Simulation summary

A Ga atom (bonded to 5 O; 3.92 Å from the defect) at an O vacancy (charge 0; the missing O was bonded to 3 Ga; nearest metals Ga at 1.5 Å, Ga at 1.6 Å, Ga at 2.3 Å, In at 3.1 Å and Ga at 3.4 Å) in amorphous In-Ga-O with In:Ga = 1:5 was studied in LAK on r2SCAN geometries (remark: such values missed their lab check; a learned potential made the glass), where its ⁷¹Ga C_Q equals -15.5 MHz.
the third TS of the aqueous Si(OSiH3)(OH)2-OH + HF reaction (Si-O bond-breaking pathway, cluster model of SiO2) (3 further explicit waters, etchant at 1 mol/L, associative path; at this point: Si-O breaks) was studied in B3LYP-D4/C-PCM, where its silicon–oxygen separation along the bond to the leaving group equals 2.299 Å and its unsigned wavenumber of the imaginary mode equals 155 cm⁻¹.
Within r2SCAN, an In atom (bonded to 6 O at 2.07 to 2.61 Å) in non-crystalline In–Ga–Zn oxide with [In]:[Ga]:[Zn] = 5:1:3 (quenched structure 2, no defects) (remark: such values missed their lab check, which had only other elements; a learned potential made the glass) is found to have a quadrupole coupling constant C_Q of ¹¹⁵In of -280 MHz and a quadrupolar asymmetry of 0.52.
A C_{i} center in β-trisilicon tetranitride (charge +1, C1 symmetry, atom: the defect's C, with 2 N and 1 Si as neighbours) was studied in r2SCAN, where its largest eigenvalue of the on-site force-constant matrix (all other atoms held fixed) equals 56.9 eV/Å², its on-site force constant along the intermediate principal axis (all other atoms fixed) equals 27.3 eV/Å² and its self-force constant along the softest principal axis with the rest of the lattice frozen equals 8.32 eV/Å².